Calculated properties

At the LDA (VWN) level, VNbFe4 in F-43m (remark: doubtful) shows a density of states within about 0.2 eV of the Fermi level of 1.657 states/eV per atom, a spin polarisation near the Fermi level of -12.41 % and a largest spin moment on one atom of 1.387 μB.

According to rev-vdW-DF2, AlBN2 in P21/m has a density of states within about 0.2 eV of the Fermi level of 0.176 states/eV per atom.

According to DFT-r2SCAN, Pt2Ni in C2/m has a density of states within about 0.2 eV of the Fermi level of 1.201 states/eV per atom, a spin polarisation near the Fermi level of -53.66 % and a largest spin moment on one atom of 0.977 μB.

According to DFT-PBEsol, Mo2In2C in P63/mmc has a density of states within about 0.2 eV of the Fermi level of 0.504 states/eV per atom.

According to DFT (LDA), MnRu5Si4 in P4/mmm (remark: not the ground state) has a density of states within about 0.2 eV of the Fermi level of 0.418 states/eV per atom and a largest spin moment on one atom of 3.092 μB.

According to HSE06+D3(BJ), 1T-NbSe2 (+1.2% uniaxial deformation along [11-20]) has a density of states within about 0.2 eV of the Fermi level of 0.432 states/eV per atom, a mean Fermi velocity of 6.272 10⁵ m/s, an energy relative to the unstrained cell of 1.325 meV/atom and a uniaxial stress, positive in tension of 1.750 GPa.

According to DFT-PBEsol, Ir2W in C2/m (in the unit cell of WCo2) has a density of states within about 0.2 eV of the Fermi level of 0.604 states/eV per atom.

At the DFT-r2SCAN level, C4Mo2SiZr in P3m1 (under biaxial strain of -0.5% in the (11-20) plane) shows a density of states within about 0.2 eV of the Fermi level of 0.325 states/eV per atom, an energy relative to the unstrained cell of 0.602 meV/atom and a mean in-plane stress, positive in tension of -1.454 GPa.

At the DFT-PBEsol level, Ag3AuBa3In2 in Cm shows a density of states within about 0.2 eV of the Fermi level of 0.664 states/eV per atom.

At the DFT-HSE06 level, AsRu3 in Pm-3n shows a density of states within about 0.2 eV of the Fermi level of 0.928 states/eV per atom.

At the AM05 level, BiCdPb3 in P21/m shows a density of states within about 0.2 eV of the Fermi level of 0.467 states/eV per atom.

According to TM, CFe2RuZn in P4/mmm (under 10 GPa pressure) has a density of states within about 0.2 eV of the Fermi level of 0.614 states/eV per atom, a spin polarisation near the Fermi level of -49.22 % and a largest spin moment on one atom of 1.896 μB.

According to DFT-r2SCAN, BaSb2Zn in P4/nmm (under biaxial strain of +1.6% in the (001) plane) (remark: doubtful) has a density of states within about 0.2 eV of the Fermi level of 0.125 states/eV per atom.

According to WC, CaFeNiSi2 in I-4m2 (-1% biaxial strain in the (001) plane) (remark: doubtful: the average over energy may be far from the value at the Fermi level itself, and can even change the other way) has a density of states within about 0.2 eV of the Fermi level of 0.465 states/eV per atom.

According to DFT-r2SCAN, GdIn4 in P21/m has a density of states within about 0.2 eV of the Fermi level of 0.383 states/eV per atom, a spin polarisation near the Fermi level of -9.98 % and a largest spin moment on one atom of 6.897 μB.

At the WC level, PPd2SnSr in I4mm shows a density of states within about 0.2 eV of the Fermi level of 0.461 states/eV per atom.

According to BEEF-vdW, AuPd3Y2 in P4mm (+1.5% uniaxial deformation along [100]) (remark: doubtful) has a density of states within about 0.2 eV of the Fermi level of 0.425 states/eV per atom.

According to HISS, beta-SiZr in Cmcm (under uniaxial strain of +2.25% in the [100] direction, other dimensions fixed) has a density of states within about 0.2 eV of the Fermi level of 0.224 states/eV per atom, a mean Fermi velocity of 5.306 10⁵ m/s, an energy relative to the unstrained cell of 6.696 meV/atom and a uniaxial stress, positive in tension of 5.516 GPa.

At the DFT-r2SCAN level, Ir2AgZn5 in I4/mmm (+1% uniaxial strain along [100], other dimensions held) shows a density of states within about 0.2 eV of the Fermi level of 0.390 states/eV per atom, an energy relative to the unstrained cell of 1.171 meV/atom and a uniaxial stress, positive in tension of 2.578 GPa.

According to rev-vdW-DF2, HgI in F-43m (under 0.5 GPa pressure) has a density of states within about 0.2 eV of the Fermi level of 0.803 states/eV per atom, a mean Fermi velocity of 3.689 10⁵ m/s and an enthalpy relative to the I4/mmm structure of 360.2 meV/atom.

At the WC level, NbRu3Ta2 in P4/mmm (under 10 GPa pressure) shows a density of states within about 0.2 eV of the Fermi level of 0.729 states/eV per atom.

According to PBEsol+SOC, CoNi5 in P-62m (under biaxial strain of -2% in the (0001) plane) has a density of states within about 0.2 eV of the Fermi level of 1.433 states/eV per atom, a largest spin moment on one atom of 1.742 μB and a largest orbital moment on one atom, in size of 0.067 μB.

At the LAK level, BiMgSc in P4/nmm shows a density of states within about 0.2 eV of the Fermi level of 0.712 states/eV per atom.

At the DFT-r2SCAN level, CoNi4Al5 in P3m1 (-2.4% biaxial strain in the (0001) plane) shows a density of states within about 0.2 eV of the Fermi level of 0.576 states/eV per atom, a spin polarisation near the Fermi level of -23.91 % and a largest spin moment on one atom of 1.487 μB.

At the revTPSS level, CoLa5Sn in P4/mmm (under biaxial strain of -3.6% in the (001) plane) (remark: doubtful) shows a density of states within about 0.2 eV of the Fermi level of 1.154 states/eV per atom.

At the DFT-PBEsol level, Ag3GdIn3Y2 in Amm2 shows a density of states within about 0.2 eV of the Fermi level of 0.462 states/eV per atom, a spin polarisation near the Fermi level of -6.94 % and a largest spin moment on one atom of 6.814 μB.

At the HSE06+D3(BJ) level, V3TeSe5 in Cm (on the lattice of Ta3TeSe5) (remark: doubtful) shows a density of states within about 0.2 eV of the Fermi level of 0.207 states/eV per atom.

At the DFT-r2SCAN level, Sc2CoGaGe in C2/m shows a density of states within about 0.2 eV of the Fermi level of 0.593 states/eV per atom.

At the LDA (VWN) level, Al4LuPd5 in P4/mmm (remark: doubtful) shows a density of states within about 0.2 eV of the Fermi level of 0.386 states/eV per atom.

According to rev-vdW-DF2+SOC, Mn5Ti4W in P4/mmm has a density of states within about 0.2 eV of the Fermi level of 0.920 states/eV per atom, a largest spin moment on one atom of 0.574 μB and a largest orbital moment on one atom, in size of 0.012 μB.

At the MGGAC level, NbPd2 in Immm (+3% uniaxial deformation along [100]) shows a density of states within about 0.2 eV of the Fermi level of 0.591 states/eV per atom and a mean Fermi velocity of 5.195 10⁵ m/s.

According to DFT-PBEsol, Al2Co2Ti in R3m (-3% uniaxial deformation along [0001]) has a density of states within about 0.2 eV of the Fermi level of 0.993 states/eV per atom, a spin polarisation near the Fermi level of -20.03 %, a largest spin moment on one atom of 0.652 μB, an energy relative to the unstrained cell of 8.197 meV/atom and a uniaxial stress, positive in tension of -6.544 GPa.